Computed values

crystal & system & method & remark & Φ$_{n}$ (P pointing away from the interface) [eV] & electron Schottky barrier height with polarization pointing toward the interface [eV] & E$_{F}$ − E$_{V}$ at the interface that the polarisation points away from [eV] & hole Schottky barrier height with polarization pointing toward the interface [eV] \\
\hline
short-circuited TiN(111)/wz-Al$_{0.67}$Sc$_{0.33}$N(0001)/TiN(111) heterostructure with each electrode terminated by its Ti plane & 8 cation planes thick, ordered alloy with zigzag chains of the rarer cation, rock-salt TiN strained to fit the film, abrupt single-domain model, with Al in place of all the outermost cations at its top interface, polarized toward the top interface & PBEsol with a finer k-mesh on r2SCAN+rVV10 geometries & the same calculation in HSE06 missed its lab check; the electrode is strained by up to 5.6% & 0.41 & 1.40 & 2.43 & 1.45 \\